a rearranged form of bare C54-TiSi2(001), after adsorbing 0.6 S per nm² (1.57 nm² cell) was studied in r2SCAN+rVV10 (remark: a rebuilt layer, which a real surface needn't reach), where its work function equals 4.53 eV and its ΔΦ relative to the unmodified surface equals 0.03 eV.